{"compound": "tetragonal strontium stannate (SrSnO3)", "space_group": "#127", "system": "(001)-plane biaxial strain: -2.25%", "method": "PBE", "remark": "doubtful", "total energy per atom referenced to zero strain [meV per atom]": 11.62}
{"compound": "rhombohedral O6Sb2Sn", "space_group": "#146", "system": "uniaxial [11-20] strain of +1%", "method": "LDA", "total energy per atom referenced to zero strain [meV per atom]": 0.129, "applied uniaxial stress (σ > 0 for tension) [GPa]": 0.282}
{"compound": "hexagonal AgCo", "space_group": "#187", "system": "uniaxial [1-100] strain of -3.6%", "method": "SevenNet-0 (machine-learned potential)", "total energy per atom referenced to zero strain [meV per atom]": 8.544, "applied uniaxial stress (σ > 0 for tension) [GPa]": -4.957}
{"compound": "monoclinic CN3Nb2Ta2", "space_group": "#8", "system": "uniaxial [100] strain of +3%", "method": "PET-MAD-S 1.6 (machine-learned potential)", "total energy per atom referenced to zero strain [meV per atom]": 7.708, "applied uniaxial stress (σ > 0 for tension) [GPa]": 7.466}
{"compound": "trigonal Co3Cu3Ni4", "space_group": "#156", "system": "-3% (0001) biaxial strain, out-of-plane dimension fixed", "method": "PET-OMat-S (machine-learned potential)", "total energy per atom referenced to zero strain [meV per atom]": 29.38, "half-trace of the in-plane stress tensor (compression negative) [GPa]": -14.96}
{"compound": "monoclinic AlO8VZn4", "space_group": "#10", "system": "uniaxial [001] strain of +2.4%", "method": "PBE", "total energy per atom referenced to zero strain [meV per atom]": 2.938, "applied uniaxial stress (σ > 0 for tension) [GPa]": 4.172}
{"compound": "α-sodium cobalt oxide", "system": "uniaxial [0001] strain of -4.5%", "method": "LDA", "total energy per atom referenced to zero strain [meV per atom]": 12.36, "applied uniaxial stress (σ > 0 for tension) [GPa]": -9.746}
{"compound": "cubic Al4As3Sb", "space_group": "#215", "system": "(001)-plane biaxial strain: +1.5%", "method": "PBEsol", "total energy per atom referenced to zero strain [meV per atom]": 3.224, "half-trace of the in-plane stress tensor (compression negative) [GPa]": 1.411}